HfSSe (space group P6<sub>3</sub>mc), atomically thin sheet, 1 layer by PBE+D3(BJ) -> electron affinity 5.59 eV
K2NiF4-type Ba<sub>2</sub>O<sub>4</sub>Pb, (001) surface plane, 20.1 Å film by HSE06@PBE -> electron affinity 2.82 eV